{"formula": "an N vacancy with added 2 H near the interface of Si3N4 on the polar faces of GaN", "case": "6.0 Å into the GaN from interface 2, the N face, (000-1), of GaN against Si3N4", "xc": "DFT (r2SCAN)", "remark": "one site in one model; its depth differs with its charge; not checked against measurements", "binding energy (positive if bound) relative to 2 separate atoms of interstitial H 4.9 Å into the GaN (Fermi level at the VBM of GaN) [eV]": 0.43, "binding energy (positive if bound) relative to 2 separate atoms of interstitial H 4.9 Å into the GaN (Fermi level at mid-gap of GaN) [eV]": 0.43}